DFT results

According to DFT (LDA), orthorhombic TiNbMoCu (Pmmm) has an average DOS within approximately ±0.4 eV of the Fermi level of 0.892 states/eV per atom.
At the LDA+SOC level, tetragonal Cu2NiSn (P4/mmm) shows an average DOS within approximately ±0.2 eV of the Fermi level of 0.443 states/eV per atom.
At the DFT-PBEsol level, tetragonal IrRh6Cd (P4/mmm) shows a mean atomic volume of 14.1 A^3/atom.
At the DFT-PBEsol level, monoclinic Sr2Ba2Mg2P2BiSb (Cm) shows a ΔH_f of -0.94 eV atom⁻¹.